Crystal; Space group; System; Functional; Result
AuGaSe2; P42/m; +2% biaxial strain in the (110) plane, other dimensions held; PET-OMat-S (machine-learned potential); frequency of the lowest Γ-point optical mode (negative values denote imaginary frequencies) 40.49 cm⁻¹
monoclinic SnSe2O6; P21/c, no. 14; (100) plane strained biaxially by -1.2%; r²SCAN; frequency of the lowest Γ-point optical mode (negative values denote imaginary frequencies) 30.13 cm⁻¹
cubic Ca6HfO8; Fm-3m, no. 225; -; PBEsol; max. Γ phonon freq. (computed cell) 606.4 cm⁻¹
rhombohedral GdZnAsO; R-3m, no. 166; -; HSE06; computed electronic band gap 1.41 eV